Computed values

crystal; system; theory; remark; result
zinc substituting for aluminum near the interface of amorphous Al2O3 on amorphous In3GaZn2O8; 1.2 Å into the amorphous Al2O3 from interface 2, at a site bonded to 4 O; DFT-HSE06; "one site in one model; this method missed its lab check"; isotropic HFCC (17O) of the atom with the largest spin population, charge state 0 -47.6 MHz
interstitial-type O defect near the interface of an orthorhombic HfO2(100) layer on non-crystalline SiO2; 0.1 Å into the orthorhombic HfO2 from interface 1, bonded to 1 Hf + 1 O at charge +1, bonded to 1 Hf + 1 Si at charge -2; DFT-HSE06; "one site in one model; this method missed its lab check"; isotropic HFCC (17O) of the atom with the largest spin population, charge state +1 -49.6 MHz
interstitial O atom in the vicinity of the a-Al2O3/a-InGaZnO4 interface; 1.5 Å into the amorphous InGaZnO4 from interface 2, bonded to 1 Al + 1 O at charge 0, bonded to 1 Al + 2 In at charge -2; DFT-HSE06; "one site in one model; this method missed its lab check"; isotropic HFCC (17O) of the atom with the largest spin population, charge state -1 -41.2 MHz
zinc substituting for hafnium near the interface of amorphous HfO2 on amorphous InGaZn4O7; 1.7 Å into the amorphous HfO2 from interface 1, at a site bonded to 7 O; DFT-HSE06; "one site in one model; this method missed its lab check"; isotropic HFCC (17O) of the atom with the largest spin population, charge state -1 -49.3 MHz
Zn on Hf's site near the interface of amorphous HfO2 on amorphous InGa3Zn2O8; 1.7 Å into the amorphous HfO2 from interface 1, at a site bonded to 6 O; DFT-HSE06; "one site in one model; this method missed its lab check"; isotropic HFCC (17O) of the atom with the largest spin population, charge state -1 -47.6 MHz